First-principles data

| formula | space group | system | theory | remark | result | measured |
|---|---|---|---|---|---|---|
| HfZrAs3Se | Cmm2, orthorhombic | Si replacing As (Si_As) (5-fold site), under +3% of biaxial strain in the (110) plane (on the ordered crystal's own axes), 1 in 12 | DFT (PBE) | doubtful: it includes the strain energy of another functional's geometry | substitution energy E_sub 1.4 eV | - |
| CrMoCN | P3m1, trigonal | (11-20) surface, 8.4 Å film | DFT (PBE) | doubtful | average nearest-neighbor distance ⟨dNN⟩ 1.988 angstrom; film thickness (nucleus to nucleus) 6.944 angstrom; separation of the closest pair of atoms 1.859 angstrom | - |
| W2Re | Fmmm, orthorhombic | (001) surface, 13.2 Å film | revPBE | doubtful: it includes the strain energy of another functional's geometry | surface energy per unit area 3.3 J/m² | - |
| ZrTiO4 | I-4m2 | (100) surface, 5.8 Å film | DFT (PBE) | - | E_vac − E_VBM 6.6 eV | - |
| TaNb3As2Sb2 | Pmm2, orthorhombic | W replacing Nb (W_Nb) (next to 6 Sb), 8.33% W | DFT (r2SCAN) | - | computed highest occupied to lowest unoccupied eigenvalue gap 0.000 eV | - |
| indium(III) arsenide (InAs) | - | film, in (110) orientation,, about 9 Å thick | DFT (PBE) | - | E_vac − E_VBM 4.9 eV | - |
| ordered Hf0.5Zr0.5 | P-6m2, hexagonal | - | DFT-LDA | - | average DOS within approximately ±0.4 eV of the Fermi level 1.037 states/eV per atom | - |
| SbGaSe2Te | C2/m, monoclinic | ultrathin sheet, 1 layer | PBE+D3(BJ) | - | WF 5.3 eV | - |
| WTeSe | Pm | - | PBE+D3(BJ) | - | ΔEf -0.3 eV per atom | - |
| Hf3Se5S | - | ultrathin sheet | DFT (PBEsol) | doubtful: the cell and its end members may not have kept one structure | mixing energy relative to isostructural HfSe2 and HfS2 sheets -0.258 meV per atom | - |
| SnC | P63mc | N substituting for C (site 2 of 3), 1 in 18 | hybrid DFT (HSE06) | doubtful | total spin magnetic moment of the cell 0.500 μB; largest local magnetic moment (spin contribution) 0.018 μB | - |
| Nb2W5 | C2/m | - | DFT (PBE) | - | average DOS within approximately ±0.2 eV of the Fermi level 0.420 states/eV per atom | - |
| calcium magnesium silicide (CaMgSi) | P-6m2, hexagonal | - | DFT (PBEsol) | - | lattice parameter a 4.574 angstrom; unit-cell edge length c 3.777 angstrom; density 2.244 g/cm³; average nearest-neighbor distance ⟨dNN⟩ 2.842 angstrom; separation of the closest pair of atoms 2.641 angstrom | - |
| ordered In0.25Al0.75 | - | film, in (0001) orientation,, about 8 Å thick, with Cd for the outermost In | WC | - | computed electronic band gap 0.0 eV | - |
| LaSeBr | Pnma, orthorhombic | - | DFT (PBE) | - | lowest q = 0 optical phonon frequency ν_opt (minus sign if imaginary) 26.77 cm-1 | - |
| 1T-platinum diselenide | P-3m1, trigonal | ultrathin sheet, 1 layer | PBE+D3(BJ) | - | ΔEf -0.2 eV per atom | - |
| HfPtSi2 | Pmn21, orthorhombic | (010) surface, 5.7 Å film | DFT (PBEsol) | - | WF 4.5 eV | - |
| Al2NP | P3m1, trigonal | - | DFT (PBEsol) | - | VRH shear modulus G 55.07 GPa; Hill-averaged Young's modulus 142.8 GPa; elastic stiffness constant C11 184.2 GPa; elastic stiffness constant C12 82.89 GPa; elastic stiffness constant C13 66.99 GPa; elastic stiffness constant C33 255.6 GPa | - |
| Ga2TeSe | P-3m1 | - | PET-OMAD-S+D3(BJ) (machine-learned potential) | - | ΔEf -0.4 eV per atom | - |
| Na2Mg2SbAs | Pmma, orthorhombic | (110) surface, 9.0 Å film | DFT (r2SCAN) | doubtful: it includes the strain energy of another functional's geometry | surface energy per unit area 0.6 J/m² | - |
| β-pearl ash | - | neutral Cu interstitial (Cu_i), 36-atom cell | DFT (r2SCAN) | - | computed largest energy gap near the Fermi level 1.476 eV; computed highest occupied to lowest unoccupied eigenvalue gap 1.053 eV | - |
| 4H-tin(IV) sulfide | - | ultrathin sheet, 1 layer | PBEsol+D3(BJ) | - | cleaving energy 0.5 J/m² | - |
| Zn3GaBN4 | Cc, monoclinic | - | PET-OMAD-S+D3(BJ) (machine-learned potential) | - | K0 92 GPa | - |
| lithium nitride hydride (Li4NH) | I41/a, tetragonal | (001) surface, 4.9 Å film | HSE06@PBE | - | electron affinity 1.3 eV | - |
| Ba3CdF8 | Pm, monoclinic | K replacing Ba (K_Ba) (site 1 of 3), 1 in 6 | DFT (PBEsol) | - | total spin magnetic moment of the cell 1 μB; largest local magnetic moment (spin contribution) 0.166 μB | - |
| AlIn2GaP4 | P-42m, tetragonal | - | DFT (PBEsol) | - | ΔEf -0.3 eV per atom | - |
| magnesium diselenite (MgSe2O5) | Pbcn, orthorhombic | neutral O vacancy (V_O) (site 2 of 3), 32-atom cell, from the pure elements | DFT (PBEsol) | - | E_form 2.7 eV | - |
| LiCu3O2 | R-3m | neutral Li vacancy, 24-atom cell, from the pure elements | DFT (PBEsol) | - | E_form 2.6 eV | - |
| titania (TiO2) | Pnma, orthorhombic | (010) surface, 3.7 Å film | DFT (PBEsol) | - | surface energy per unit area 0.4 J/m² | TiO2 (rutile, P42/mnm): mean surface energy = 2.2 J/m² (surface enthalpy) |
| Bi4Sn3GeO14 | R-3m, rhombohedral | - | DFT (PBE) | - | electron effective mass m* 0.40 m_0 | - |
| PdNi | R-3m, rhombohedral | (10-10) surface, 6.1 Å film | DFT-LDA | - | average nearest-neighbor distance ⟨dNN⟩ 2.434 angstrom; film thickness (nucleus to nucleus) 4.911 angstrom; separation of the closest pair of atoms 2.339 angstrom | - |
| wurtzite beryllium selenide | P63mc, hexagonal | (11-20) surface, 7.3 Å film | DFT-LDA | doubtful: it includes the strain energy of another functional's geometry | surface energy per unit area 0.7 J/m² | - |